Computed values

We ran r²SCAN on dissolved Sn in TaN (P-62m) (rich limits set by the pure elements or spontaneous vacancies, ignoring other compounds) (remark: this method missed its lab check; may not be converged with the cell's size; this route is in doubt) and found that its equilibrium activation energy of diffusion by Ta vacancies, from its most stable site (Ta-rich) is 7.64 eV and its equilibrium activation energy of diffusion by Ta vacancies, from its most stable site (N-rich) is 4.94 eV. We ran r2SCAN+rVV10 on the band of the symmetric stretch of H bonded to Mo and Si (mixed with the antisymmetric stretch of H bonded to Mo and Si; 2 modes per cell) at the reacting site after the step SiH3(NiPr2) → SiH3* + NiPr2* on clean Mo(110) surface (cell area 1.1 nm²) (remark: the product may have lower forms) and found that its share of the named motion in the band is 67 %. We ran r2SCAN on HSE06 geometries on Ge on Al's site next to Hf on Al's site in wurtzite AlN (P63mc) (charge -1, spin 1/2, about Cs symmetry, nucleus: N with 3 Al at 1.88 to 1.90 Å and 1 Ge at 2.00 Å, 4.11 Å from the atom with the most spin, mean of 2 alike) and found that its quadrupole coupling eQVzz/h of ¹⁴N is 1.44 MHz and its net spin on the atom (in its Voronoi cell) is 0.031 electrons. When an extra W atom in amorphous SiO2 (charge +1, Fermi level at mid-gap, mean over cells' lowest sites) is calculated with PBEsol on r2SCAN geometries (remark: not checked against measurements; a learned potential made the glass), the solution energy (against bulk W) is 5.85 eV and the solution energy (against a free W atom) is -3.29 eV. When the 6-cation-layer unsupported (101) slab of anatase TiO$_{2}$ (space group I41/amd) (1 Si (on Ti) per 39 Å² 2×1 cell, clean faces, dopants in the first cation layer) is calculated with PBEsol on r2SCAN+rVV10 geometries (remark: not checked against measurements), the solution energy (taking up α-cristobalite and giving off rutile TiO2) is 0.875 eV per Si and the change on doping in the vacuum-level step (face near the dopants minus far face) is 0.18 eV. When Rh_i in amorphous ZrSiO$_{4}$ (charge +1, Fermi level at the gap centre, ⟨lowest-energy site⟩ averaged over the simulation cells) is calculated with PBEsol on r2SCAN geometries (remark: not checked against measurements; a learned potential made the glass), the solution energy (against bulk Rh) is 1.90 eV and the solution energy (against a free Rh atom) is -4.78 eV. When Pt on Si's site next to interstitial Na in diamond cubic Si (Fd-3m) (in its lowest form at each charge) is calculated with HSE (remark: the spin is unsure), the relaxation volume (charge +1, Fermi level at the valence band top) is 12.7 Å³, the relaxation volume (charge +1, Fermi level at the conduction band bottom) is 9.8 Å³, the slope of the formation energy with tensile biaxial strain in the (001) plane (charge +1, Fermi level at the valence band top, minimum over orientations) is -174 meV/%, the slope of the formation energy with tensile biaxial strain in the (001) plane (charge +1, Fermi level at the valence band top, maximum over orientations) is 38 meV/%, the slope of the formation energy with tensile strain under uniaxial stress along [110] (charge +1, Fermi level at the valence band top, minimum over orientations) is -112 meV/% and the slope of the formation energy with tensile strain under uniaxial stress along [110] (charge +1, Fermi level at the valence band top, maximum over orientations) is 20 meV/%. When cleavage on the (111) plane of aluminum phosphide (AlP) (F-43m, #216) (cleavage between adjacent Al and P planes spaced 2.37 Å apart) is calculated with r²SCAN (remark: on a k-mesh that may miss the band edges), the theoretical band gap (at a rigid opening of 0.15 Å) is 1.88 eV, the theoretical band gap (at a rigid opening of 0.3 Å) is 1.74 eV, the theoretical band gap (at a rigid opening of 0.45 Å) is 1.55 eV, the theoretical band gap (at a rigid opening of 0.6 Å) is 1.34 eV, the theoretical band gap (at a rigid opening of 0.64 Å) is 1.29 eV and the theoretical band gap (at a rigid opening of 0.8 Å) is 1.07 eV. When OH adsorbed on chlorinated α-Al2O3(0001), with 5.1 terminal Cl and 5.1 bridging OH per nm² (coverage 0.73 × 10¹⁴ cm⁻², molecular state) is calculated with r2SCAN+rVV10, the deformation energy of the surface is 1.71 eV, the deformation energy of the adsorbate is 0.00 eV, the interaction energy of the deformed adsorbate and surface is -3.07 eV, the nonlocal dispersion term of the adsorption energy is -0.13 eV, the zero-point energy change on adsorption is 0.13 eV and the highest harmonic wavenumber of the adsorbate is 3803 cm-1. We ran r²SCAN on Co migration by the vacancy mechanism in Ni2Si (Pnma) (on Ni's site, paired with a vacancy of Ni, axes b < a < c) (remark: not checked against measurements) and found that its solute-vacancy binding energy (positive if they attract) is 0.01 eV. We ran ωB97M-V//ωB97X-D3(BJ) on the bimolecular gas-phase insertion step GeH$_{2}$ + AlH(CH$_{3}$)$_{2}$ → AlH(GeH$_{2}$CH$_{3}$)(CH$_{3}$) and found that its reaction enthalpy at 298 K is -152.6 kJ/mol, its Gibbs energy of reaction at 100 °C and 1 bar is -96.4 kJ/mol, its Gibbs energy of reaction at 200 °C and 1 bar is -81.0 kJ/mol, its Gibbs energy of reaction at 300 °C and 1 bar is -65.7 kJ/mol and its Gibbs energy of reaction at 400 °C and 1 bar is -50.5 kJ/mol. When an O atom (bonded to 3 In; 3.58 Å from the defect) at an O vacancy (charge +2; the missing O was bonded to 2 In and 2 Ga; nearest metals Ga at 2.3 Å, In at 2.4 Å, Ga at 2.4 Å, In at 2.4 Å and Ga at 3.3 Å) in non-crystalline In-Ga oxide of metal composition In:Ga = 1:2 is calculated with HSE06 on r2SCAN geometries (remark: such values missed their lab check; a learned potential made the glass), the quadrupole coupling C_Q of ¹⁷O is 6.23 MHz. When the 12 O atoms (those within 4 Å of the defect) at an O vacancy holding one H (charge -1; as H on metal; the missing O was bonded to 2 In and 2 Zn; nearest metals Zn at 1.8 Å, In at 2.3 Å, In at 2.4 Å, Zn at 2.7 Å and Zn at 3.6 Å) in non-crystalline In-Zn oxide of metal composition In:Zn = 1:5 is calculated with r²SCAN (remark: not checked against measurements; a learned potential made the glass; it may ionize in a larger cell; metals trap two of the electrons, and in HSE06 such forms are almost never as stable as charge +1; without the cell's charged background, about 0.2 eV higher per unit of positive charge), the mean initial-state O 1s binding-energy shift (relative to the same atoms without the defect) is -0.09 eV. When a near-interface O vacancy complexed with 2 H atoms at o-Hf$_{0.5}$Zr$_{0.5}$O$_{2}$(100)/a-SiO$_{2}$ (distance from interface 1 into the amorphous SiO$_{2}$: 1.9 Å) is calculated with r²SCAN (remark: one site in one model; the passivant doesn't stay bonded at the defect; not checked against measurements), the binding energy (positive if bound) relative to 2 free H atoms (charge 0 before and after) is 4.52 eV and the binding energy (positive if bound) relative to 2 free H atoms (Fermi level at mid-gap of orthorhombic Hf0.5Zr0.5O2) is 5.68 eV. We ran transition-state theory on RPBE//r2SCAN+rVV10 on the etch step *NbF3 + *F → NbF4(g) (the Nb is an adatom, and takes F from the terrace) on Nb(110) with a terrace F density of 0.8 per nm² (1.23 nm² surface cell) (remark: not checked against measurements; a higher saddle may lie on the way; the products lie above the transition state) and found that its log10 of the rate constant of crossing the barrier in s⁻¹ (25 °C) is 8.2 and its log10 of the rate constant of crossing the barrier in s⁻¹ (250 °C) is 10.3. When the N-for-O substitution in amorphous Ga-Zn oxide with 5 Ga to every 1 Zn is calculated with HSE (remark: a learned potential made the glass; not checked against measurements, and a related check on crystals missed; the sites that gave a value needn't be typical), the standard deviation over sites of the reaction energy of filling the O vacancy (from ½N2, charge +2 when empty and -1 when filled, Fermi level at the conduction band minimum) is 0.70 eV. When the bottom Mo(110) / wurtzite Al$_{0.67}$Sc$_{0.33}$N (0001) / top W(110) capacitor at short circuit (8 cation planes thick, ordered alloy with zigzag chains of the rarer cation, bcc Mo and bcc W strained to fit the film, abrupt single-domain model, at the top electrode) is calculated with RPBE on r2SCAN+rVV10 geometries (remark: the same calculation in r2SCAN+rVV10 missed its lab check; includes any change in the interface's bonding), the change in the electron barrier on polarization switching (pointing away from the electrode minus toward it) is -0.52 eV. When an Al atom (bonded to 5 O at 1.74 to 2.03 Å; 3.1 Å from the defect's centre; 0.9 Å into the amorphous Al2O3 from the interface) at an O vacancy with added H (charge +1; 0.5 Å into the amorphous HfO2 from the interface) in a stack of amorphous HfO$_{2}$ film on amorphous Al$_{2}$O$_{3}$ is calculated with r2SCAN ΔSCF on HSE06 geometries (remark: atoms' shifts narrowly missed their lab check; one small model of the interface; includes a wider rearrangement of the stack; atoms move off their sites; the frozen core made Al's shifts 12% off in test molecules), the core-level Al 2p binding-energy shift (relative to the same atom without the defect) is 0.22 eV. When the recoil ejection of InF from the surface of F-modified a-InGaZnO$_{4}$ (O → 2 F, 7.7 per nm²), initially bare (kick along the outward normal to the group InF as a whole with ligands that it shared with its neighbours, which has 2 In-O, 3 In-F and 1 F-Zn bonds to the surface and whose In lies 1.78 Å below the highest atom, 1.16 nm² cell at 0 K) is calculated with r2SCAN+rVV10 on r2SCAN geometries (remark: not checked against measurements; a learned potential made the glass), the frozen-atom removal energy (to take neutral InF far away with every atom frozen) is 9.72 eV. We ran rev-vdW-DF2 on the band of the O-H stretch of OH bonded to Si (one mode per cell) at the reacting site after the step O-HfCl3* + tBuOH → O-HfCl2(OtBu)* + HCl (earlier: HfCl4 binds at O-H and loses Cl as HCl) on Q³ α-cristobalite SiO$_{2}$(101) surface (4.9 SiOH nm⁻²) (cell area 1.6 nm²) (remark: such values missed their lab check in r2SCAN+rVV10; the product may have lower forms) and found that its harmonic wavenumber is 3659 cm-1. We ran r²SCAN on an O atom (neighbours Ga at 1.85 Å (which has 4 O), Zn at 2.01 Å (3 O), Zn at 2.07 Å (5 O), Ga at 2.13 Å (5 O); 2.76 Å from the defect) at an O vacancy (charge 0; the missing O was bonded to 1 Ga and 3 Zn; nearest metals Zn at 1.7 Å, Zn at 1.7 Å, Zn at 1.9 Å, Ga at 2.1 Å and Ga at 3.3 Å) in a-In–Ga–Zn–O with cation ratio In:Ga:Zn = 1:3:6 (remark: not checked against measurements; a learned potential made the glass; with the core hole its sign may differ) and found that its initial-state O 1s binding-energy shift (relative to its element's mean in the defect-free film) is 0.18 eV and its initial-state O 1s binding-energy shift (relative to the same atom without the defect) is 0.61 eV. We ran r²SCAN on an O atom (bonded to 1 In and 2 Ga; 2.78 Å from the defect) at an O vacancy holding two H (charge 0; as two H on metals; the missing O was bonded to 2 In and 2 Ga; nearest metals Ga at 1.6 Å, Ga at 1.9 Å, In at 2.9 Å, In at 3.4 Å and In at 3.5 Å) in a-In–Ga–Zn–O with cation ratio In:Ga:Zn = 3:2:1 (remark: such values missed their lab check; a learned potential made the glass; includes a lasting rearrangement of the glass) and found that its quadrupole coupling C_Q of ¹⁷O is 4.47 MHz and its field-gradient asymmetry η is 0.62. We ran transition-state theory on r2SCAN+rVV10 on the reaction Si-O + NH3 → Si-NH2 + H-O of one molecule with one Si-O bond in Hf$_{2}$Si$_{2}$O$_{5}$N$_{2}$ with an amorphous structure (at a 1.6 Å bond chosen as representative, where the Si under attack is bound to 2 O and 2 N and the departing O to 1 Si and 2 Hf, that O having back bonds at 94° and 154° to the bond) (remark: not checked against measurements; a learned potential made the glass; other bonds change too; the highest of 3 saddles; includes the molecule's move from another atom, where it may react more easily; rough, as the saddle's unstable mode wasn't resolved; a higher saddle may lie on the way; no tunnelling or back reaction) and found that its log10 of the prefactor in s⁻¹ (including the zero-point term, 25 °C) is 14.1, its log10 of the prefactor in s⁻¹ (including the zero-point term, 400 °C) is 13.2 and its log10 of the prefactor in s⁻¹ (including the zero-point term, 900 °C) is 12.9. When a (210)-oriented surface of zirconium nitride (ZrN) (Fm-3m, #225) (bulk cleaved between layers separated by 1.03 Å, 15.4 Å slab with Zr and N in each outermost layer, after relaxation in the 1×1 cell, Zr lying 1.89 Å inward of the outermost atom) is calculated with r²SCAN (remark: r2SCAN probably overstates the clean faces' magnetism), the outward displacement from the bulk site is 0.12 Å, the lateral displacement from the bulk site is 0.11 Å, the Bader charge is 1.99 e and the shortest Zr-N distance is 2.224 Å. When the metal atom (of those within 4 Å) whose 1s level changes most at an O vacancy (charge +2) in a-In–Ga–Zn–O with cation ratio In:Ga:Zn = 4:1:1 is calculated with HSE06 on r2SCAN geometries (remark: such values missed their lab check, which had only other elements; a learned potential made the glass; most sites include a lasting rearrangement of the glass), the size of the quadrupole coupling C_Q of ¹¹⁵In (mean over 22 sites where that is In) is 256 MHz, the size of the quadrupole coupling C_Q of ¹¹⁵In (lowest of 22 sites where that is In) is 99 MHz, the size of the quadrupole coupling C_Q of ¹¹⁵In (highest of 22 sites where that is In) is 413 MHz and the scatter (1σ) of the size of the quadrupole coupling C_Q of ¹¹⁵In (over 22 sites where that is In) is 82 MHz. When O at a vacancy of W near W on Si's site in pentatungsten trisilicide (W$_{5}$Si$_{3}$) (I4/mcm, #140) (replacing one 8h Si atom) is calculated with RPBE + defect scattering theory (remark: not checked against measurements; spin-orbit coupling would change it), the residual resistivity in the dilute limit (averaged over directions) is 95.4 μΩ cm per at.%. We ran r2SCAN ΔSCF on an O atom (of a hydroxyl; neighbours Zn at 2.03 Å (which has 5 O), In at 2.23 Å (5 O); H at 0.977 Å; 0.98 Å from the defect) at two interstitial H from a split H2 (charge 0; as one H on metal and a hydroxyl; the metals nearest to either H are Zn at 1.6 Å, Zn at 1.7 Å, Zn at 2.5 Å, Zn at 2.5 Å and In at 2.7 Å) in non-crystalline In-Zn oxide of metal composition In:Zn = 1:3 (remark: a learned potential made the glass; includes a lasting rearrangement of the glass) and found that its core-level O 1s binding-energy shift (relative to its element's mean in the defect-free film) is 1.03 eV. We ran rev-vdW-DF2 on the band of the symmetric Mo-Cl stretch of Cl bonded to Mo and Ru (one mode per cell) at the reacting site after the step MoCl3* → MoCl2* + Cl* (earlier: MoCl5 dissociates at its bond to Cl, then the fragment gives Cl to the face) on clean Ru(0001) surface (cell area 1.0 nm²) (remark: other bonds also changed, which the equation doesn't show; the product may have lower forms) and found that its mean length of the stretching bonds is 2.355 Å. When the oxygen-boron pair (O$_\text{C}$–B$_\text{C}$) in 4H-silicon carbide (4H polytype, charge 0, Cs symmetry, atom: the defect's B, with 4 Si as neighbours) is calculated with HSE06 at r2SCAN's lattice, the single-atom (Einstein) wavenumber (stiffest axis, with all other atoms held) is 843 cm-1. We ran r2SCAN+rVV10 on the reaction Te(C2H5)2(g) → TeC2H5* + C2H5* (dissociative adsorption; TeC2H5 goes to the Ga atom and C2H5 to the P atom) at two bonded surface atoms (bare Ga and bare P) on pristine (110) facet of GaP (1.25 nm² supercell) (remark: charges from the smooth valence density) and found that its total Bader charge of the atoms that came from the gas (at the transition state) is 0.11 e and its total Bader charge of the atoms that came from the gas (with the products adsorbed) is -0.58 e. When an antimony-on-germanium substitution in Ge$_{4}$Se$_{3}$S (P-1, #2) (ordered alloy, Wyckoff 2i, site coordination 1 S + 2 Se, d$_{avg}$ = 2.53 Å) is calculated with HSE, the distance from the Sb atom to its nearest neighbour, S (charge +1) is 2.49 Å, the displacement of the Sb atom from the lattice site (charge +1) is 0.04 Å, the distance from the Sb atom to its nearest neighbour, Se (charge -1) is 2.65 Å and the displacement of the Sb atom from the lattice site (charge -1) is 0.43 Å. When interstitial Cu in MgZnSe2 (P-4m2) (an ordered alloy, in the growth that favours it most, with chemical potentials relative to the elements of 0 eV for Cu) is calculated with r2SCAN+rVV10 with HSE06 band edges (remark: a lower state may be missing; not checked against measurements), the formation energy with Fermi level at valence band top (charge +1) is -0.44 eV, the formation energy with Fermi level at valence band top (charge -1) is 5.44 eV and the formation energy with Fermi level in mid gap is 1.03 eV.